Hf3Ge2 [P4/mbm, tetragonal], P = 2.5 GPa | HSE03 | DOS within ~0.2 eV of EF 0.533 states/eV per atom
TiPtTe4 [P2/m, monoclinic] | rev-vdW-DF2 | DOS within ~0.2 eV of EF 0.651 states/eV per atom
Pd3Cu2 [R-3m, rhombohedral] | PBEsol | DOS within ~0.2 eV of EF 0.909 states/eV per atom | Voigt–Reuss–Hill shear modulus 67.41 GPa | modulus of elasticity (Hill average) 180.9 GPa | stiffness matrix element C11 302.3 GPa | stiffness matrix element C12 139.4 GPa | stiffness matrix element C13 128.7 GPa
NbRu3 [I4/mmm, tetragonal], -2.4% axial strain in the [001] direction | HSE06 | DOS within ~0.2 eV of EF 0.704 states/eV per atom | average Fermi velocity 6.360 10⁵ m/s